Calculations on a surface Ru atom (bonded to H and 9 Ru; level with the adsorbate-free surface's top heavy atom) beside the adsorbed product of the step Ru(EtCp)2 → Ru(EtCp)* + EtCp* on clean Ru(0001) (coverage 0.99 per nm²) with r2SCAN on r2SCAN+rVV10 geometries (remark: the product may have lower forms) yield a ground-state QTAIM charge of Ru of 0.01 e and a net Bader charge of the core-ionized ruthenium atom, core-hole charge included of -0.26 e.